| compound | space group | case | functional | In-Zn distance (in the most stable configuration found) [Å] |
|---|---|---|---|---|
| cubic Ag | Fm-3m | pair of substitutional In and Zn atoms on the Ag sublattice, 108-site supercell | DFT-r2SCAN | 5.03 |